crystal; space group; method; remark; result
rhombohedral Sn3MoS8; R-3m; DFT (PBE); not the ground state; mean atomic volume 24.2 Å³ per atom
PtNi4; R-3m; PET-OMat-S (machine-learned potential); -; "Hill-averaged shear modulus G_H 94.22 GPa; Hill-averaged Young's modulus 246.0 GPa; C11 365.4 GPa; C12 155.1 GPa; C13 123.3 GPa; C33 362.4 GPa"